Simulation summary

| formula | case | method | remark | pre-reactive complex energy relative to the separated reactants (free molecule and empty glass) [eV] |
|---|---|---|---|---|
| amorphous SiO2 with one OH group to six Si (modelled as Si36O75H6) | reaction Si-O + HBr → Si-Br + H-O of one molecule with one Si-O bond, at one 1.61 Å bond picked for a low product, with the attacked Si bonded to 4 O, and the leaving O to 2 Si at an angle of 141° to the bond | r2SCAN+rVV10 | not checked against measurements; the glass is a bond-switching model | -0.16 |
| amorphous GeSe$_{2}$ network | reaction Se-Se + H2 → Se-H + H-Se of one molecule with one Se-Se bond, at one 2.41 Å bond picked for a low transition state, with the attacked Se bonded to 1 Ge and 1 Se, and the leaving Se to 1 Se and 1 Ge at an angle of 96° to the bond | r2SCAN+rVV10 | not checked against measurements; a learned potential made the glass | 0.14 |
| SiOₓ glass (x = 1.75, simulated as Si$_{40}$O$_{70}$) | reaction Si-O + HBr → Si-Br + H-O of one molecule with one Si-O bond, at a typical bond of length 1.63 Å, where the Si under attack has 3 O and 1 Si neighbors and the departing O has 2 Si, at 147° to the bond | r2SCAN on r2SCAN+rVV10 geometries | not checked against measurements; the glass is a bond-switching model | 1.15 |
| amorphous MgAl$_{2}$O$_{4}$ network | reaction Al-O + HF → Al-F + H-O of one molecule with one Al-O bond, one site chosen for a low-lying TS, bond length 1.84 Å, attacked Al neighbors: 5 O, leaving O neighbors: 2 Al + 1 Mg, angles to the bond: 94°, 141° | r2SCAN on r2SCAN+rVV10 geometries | not checked against measurements; a learned potential made the glass; the search is unsure in glasses with a metal | -0.37 |